Calculations on Ga on Si's site in Si2ON2 (Cmc21) with r2SCAN with HSE06 band edges (remark: further charges may be stable) yield an E(-/0) - E_VBM of 1.42 eV and an E_CBM - E(-/0) of 5.18 eV.
Calculations on a vacancy on the Sc sublattice paired with Zr incorporated on the Sc sublattice in bixbyite Sc2O3 with DFT-HSE06 (remark: the host may rearrange around Zr_Sc–v_Sc(+1)) yield a magnetic moment (q = +1) of 1 μB.
With r2SCAN with HSE06 band edges, we obtain for N incorporated on the O sublattice in γ-BiB3O6 (#14) (4e (0.15, 0.63, 0.62), under optimal growth conditions for forming this defect) an energy of formation for net charge +2 with the electron chemical potential at the VBM of 0.99 eV, an energy of formation for net charge +1 with the electron chemical potential at the VBM of 1.48 eV, an energy of formation for net charge 0 with the electron chemical potential at the VBM of 2.50 eV and an energy of formation for net charge -1 with the electron chemical potential at the VBM of 4.57 eV.
Calculations on orthorhombic Ti3Sn(010) (#63) (terminated by Sn over Ti) with DFT-r2SCAN yield a workfunction of 4.4 eV.
Calculations on monoclinic Zn2GeAs3(010) (#9) (terminated by Zn2As2 over ZnGeAs2 and, on the other side, terminated by ZnGeAs2 over ZnGeAs2) with DFT-r2SCAN yield a mean surface energy γ of 0.65 J m⁻² and a tensile surface stress averaged over both faces and all in-plane directions of 0.3 N/m.
Calculations on Ho incorporated on the Ca sublattice in triclinic CaSn2F6 (#2) with r2SCAN+rVV10 with HSE06 band edges yield a number of unpaired non-4f electrons (q = +1) of 0.00, a number of unpaired non-4f electrons (q = 0) of 1 and a number of unpaired non-4f electrons (q = -1) of 0.00.
Calculations on tetragonal Sc2MgZr(101) (#123) (terminated by half a plane of Zr over Sc) with DFT-r2SCAN yield an isotropic part of the surface stress tensor (positive for tension) of 1.4 N/m.
With r2SCAN+rVV10, we obtain for Ba3SnP3 (P21/c) a calculated band-gap energy of 1.0 eV.
With r2SCAN+rVV10 with HSE06 band edges, we obtain for Ge on In's site in CuInGeSe4 (I-4) (in the growth that favours it most) an energy of formation for net charge +1 with the electron chemical potential at the VBM of -0.30 eV, an energy of formation for net charge 0 with the electron chemical potential at the VBM of 0.91 eV and an energy of formation for net charge -1 with the electron chemical potential at the VBM of 2.31 eV.
Calculations on monoclinic Gd3Y13O24(21-1) (#5) (terminated by 3 O over 3 O, 3 O, 3 O and Gd2Y4, from the bulk band edges) with DFT-r2SCAN yield an IP of 6.0 eV.
With r2SCAN+U, we obtain for the random-alloy phase of YMn0.5Cr0.5O3 (#62) a ⟨dNN(Cr–O)⟩ of 2.00 Å and a ⟨dNN(Mn–O)⟩ of 2.02 Å.
With DFT-r2SCAN, we obtain for tetragonal ZrCr2(001) (#141) (terminated by half a plane of Cr over Zr) a workfunction of 3.6 eV.
With DFT-r2SCAN, we obtain for the Pd–Ti exchange defect in C11b Ti2Pd (charge: 0) a site-exchange energy for two neighboring atoms of 1.52 eV.
Calculations on the (0001) surface plane of trigonal Dy2O2(CN2) (#164) (terminated by O over Dy, from the bulk band edges) with DFT-r2SCAN (remark: 4f levels left out) yield an electron affinity of 1.9 eV.
With r2SCAN+rVV10 with HSE06 band edges, we obtain for F incorporated on the S sublattice in 1T-ZrS2 (in the growth regime where the defect forms most readily) (remark: further charges may be stable) a formation energy with the Fermi level at midgap of 0.25 eV.
Calculations on N incorporated on the S sublattice in hexagonal Y3CuGeS7 (#173) (2b site at fractional coordinates 1/3, 2/3, 0.79, optimal growth conditions for forming this defect) with r2SCAN with HSE06 band edges (remark: further charges may be stable) yield a formation energy with the Fermi level at midgap of 2.23 eV.
Calculations on a small electron polaron in monoclinic Mg4SnSe6 (#9) with r2SCAN+rVV10 yield a level position below the CBM of 0.93 eV and a lattice distortion energy of 0.93 eV.
With r2SCAN with HSE06 band edges, we obtain for Br on Se's site in FeSbSe (P21/c) a number of unpaired spins in charge state +1 of 0.00 and a number of unpaired spins in charge state 0 of 1.
Calculations on orthorhombic GaTi2V2Se8(011) (#44) (terminated by Ga over Se, from the bulk band edges) with DFT-HSE06 yield an electron affinity of 5.0 eV.
Calculations on monoclinic Ag2BiTe3 (#11) with r2SCAN+rVV10 yield a heat of formation of 0.0 eV atom⁻¹.
Calculations on Ag on Mg's site in AgMg2AlSe4 (I-42m) (in the growth that favours it most) with r2SCAN+rVV10 with HSE06 band edges yield a formation energy with the Fermi level at midgap of 0.27 eV.
With DFT-r2SCAN, we obtain for the (100) surface of BaTa4O6 (P4/mmm) (ending in Ta3O3 over BaTaO3) a workfunction of 3.2 eV.
Calculations on orthorhombic MnTiSb2O8(100) (#65) (terminated by 2 O over MnTiSb2O4) with r2SCAN+U yield an on-site magnetic moment μ of the outermost Mn atoms of 3.35 μB.
With r2SCAN with HSE06 band edges, we obtain for a vacancy on the Si sublattice in 8H-SiC (on the 2b lattice site, (x, y, z) = (1/3, 2/3, 0.12)) a number of unpaired spins in charge state +2 of 0.00, a number of unpaired spins in charge state +1 of 1, a number of unpaired spins in charge state -1 of 3 and a number of unpaired spins in charge state -2 of 2.